DFT results

Pt substituting for Si in β-N$_{4}$Si$_{3}$ (#176) (charge -3, spin 1/2, about C1 symmetry, nucleus: N with 3 Si at 1.72 to 1.77 Å, 4.77 Å from the atom with the most spin) was studied in PBEsol on HSE06 geometries, where its ¹⁴N Fermi contact hyperfine constant equals 5.60 MHz, its nitrogen-14 anisotropic hyperfine parameter (A∥ − a)/2 equals 0.79 MHz, its C$_{Q}$(¹⁴N) equals -2.19 MHz and its spin-up minus spin-down electron count in the atom's Voronoi cell equals 0.017 electrons.
Within PBEsol on HSE06 geometries, O on N's site next to interstitial F in wurtzite GaN (P63mc) (charge +1, spin 1/2, about C1 symmetry, nucleus: N with 4 Ga at 1.93 to 1.96 Å, 2.77 Å from the atom with the most spin) (remark: this charge is never the stable one) is found to have a ¹⁴N Fermi contact hyperfine constant of 11.1 MHz, a nitrogen-14 anisotropic hyperfine parameter (A∥ − a)/2 of 4.84 MHz, a C$_{Q}$(¹⁴N) of 0.17 MHz and a spin-up minus spin-down electron count in the atom's Voronoi cell of 0.093 electrons.